Simulation summary

## Co2ZnSi (P4/mmm), (1 1 0) facet, 7.6 Å film
hybrid DFT (HSE06) results
remark: doubtful: it includes the strain energy of another functional's geometry
surface energy γ: 2.02 J/m²

## CaRhBi (Pnma), (1 0 0) facet, 14.6 Å film
DFT-PBEsol results
surface energy γ: 0.84 J/m²

## TaNb6 (I4/mmm), (100) surface, 8.2 Å film
DFT (r2SCAN) results
surface energy γ: 2.47 J/m²

## ScInAlN3 (C2/c), (0 1 0) facet, 9.3 Å film
PET-OMat-S (machine-learned potential) results
surface energy γ: 1.87 J/m²